Computed values

diamond cubic Si (Fd-3m), Se(Si)–Sb(Si), charge 0, spin 1/2, about C3v symmetry, nucleus: Si with 4 Si at 2.36 Å, 5.8 Å from the atom with the most spin, mean of 6 alike | PBEsol on HSE06 geometries (remark: probably depends on the cell's size; the isotropic part lacks core polarization) | Fermi-contact hyperfine coupling a for silicon-29 -20.3 MHz | ²⁹Si anisotropic HFCC A_aniso (A∥ = A_iso + 2A_aniso) -0.31 MHz
4H-SiC (P63mc), Be(C), 4H polytype, charge +1, spin 3/2, on the quasi-cubic site of C, about C3v symmetry, nucleus: Si with 3 C at 1.85 Å and 1 Be at 2.11 Å, 2.11 Å from the atom with the most spin | r2SCAN on HSE06 geometries (remark: this charge is never the stable one; the isotropic part lacks core polarization) | Fermi-contact hyperfine coupling a for silicon-29 -24.9 MHz | ²⁹Si anisotropic HFCC A_aniso (A∥ = A_iso + 2A_aniso) -12.8 MHz